compound & space group & method & V/N [Å³/atom] \\
\hline
orthorhombic Ca2 O5 Sc2 & Cmcm & PBE0 & 12.4 \\